Computed values

Formula  Functional  Remark  E(substitutional Br) − E(most stable Br state there) [eV]  Substitutional bromine–rhodium vacancy pair energy relative to the most stable bromine state there [eV]
Br diffusion in bulk Rh  DFT (PBEsol)  the same calculation in r2SCAN missed its lab check  0.00  1.06